Calculated properties

Compound	Symmetry	Case	lab value	Functional	Result
ordered Mg<sub>0.25</sub>Hg<sub>0.75</sub>S	No. 12	-	-	HSE	calculated E<sub>g</sub>^dir 1.737 eV
Hf3ZrC2N2	Pmm2	-	-	BEEF-vdW	electronic DOS in a window of about ±0.2 eV centered on the Fermi energy 0.190 states/eV per atom
K<sub>2</sub>RbSc<sub>3</sub>Te<sub>6</sub>	No. 8	-	-	GGA-PBEsol	S-wave velocity of the polycrystalline material 2.019 km s⁻¹; θ<sub>D</sub> from the mean sound velocity 210.5 K
FKRb₂Te	P4/mmm	-	-	GGA-PBEsol	ρ<sub>calc</sub> 3.766 g cm⁻³; average nearest-neighbor distance 2.911 Å; a-axis lattice constant 5.440 Å; c 5.313 Å; mean distance d<sub>avg</sub> of the 2 nearest atoms from the K site 2.657 Å
TlInS	No. 63	on the lattice of KInS	-	HSE	calculated bandgap 0.00 eV
ordered Hf<sub>0.5</sub>Ti<sub>0.5</sub>SeTe	No. 10	-2% uniaxial strain along [010]	-	LDA	mean atomic volume 23.8 Å3/atom
Hf2CB	I41/amd	on the lattice of Hf2CN	-	HSE12s+SOC	calculated bandgap 0.00 eV
ScTi<sub>2</sub>InC	No. 123	-	-	PET-OMat-S (machine-learned potential)	lowest zone-centre optic mode frequency (negative when imaginary) 139.1 cm^-1
Ag<sub>2</sub>LuGaSe<sub>4</sub>	No. 82	-	-	HSE	lowest zone-centre optic mode frequency (negative when imaginary) 27.94 cm^-1
TiSnO<sub>4</sub>	No. 119	+1.5% biaxial strain in the (001) plane	-	PET-OMAD-S+D3(BJ) (machine-learned potential)	mean atomic volume 12.6 Å3/atom
SiO2	I-42d	-	a = 5.07, c = 7.17 Å (β-cristobalite); SiO2 (amorphous, fused quartz): density = 2200 kg/m³ (298 K)	r²SCAN	a-axis lattice constant 4.946 Å; c 7.314 Å; ρ<sub>calc</sub> 2.230 g cm⁻³; average nearest-neighbor distance 1.613 Å; distance from silicon to the closest atom in its first coordination shell 1.613 Å; longest Si–X distance (X = first-shell neighbor) 1.613 Å
CdLa<sub>3</sub>O	No. 221	+1% uniaxial strain along [110]	-	PET-MAD-S 1.6 (machine-learned potential)	lowest zone-centre optic mode frequency (negative when imaginary) 58.15 cm^-1
Cd2Mg3ZnTe6	P1	-	-	evGW0@r²SCAN	calculated bandgap 2.86 eV
Ba<sub>3</sub>MoO<sub>6</sub>	No. 12	+1.5% biaxial strain in the (001) plane	-	AM05	mean atomic volume 17.0 Å3/atom
MgZrAuAg	No. 216	-	-	PET-OMat-S (machine-learned potential)	lowest zone-centre optic mode frequency (negative when imaginary) 77.20 cm^-1
CsScCdF<sub>6</sub>	No. 149	-	-	GGA-PBEsol	lowest zone-centre optic mode frequency (negative when imaginary) 56.41 cm^-1; relative permittivity ε<sub>r</sub> (electronic contribution, averaged over directions) 2.146; orientationally averaged refractive index in the long-wavelength limit 1.465; birefringence Δn (n<sub>e</sub> − n<sub>o</sub>) -0.057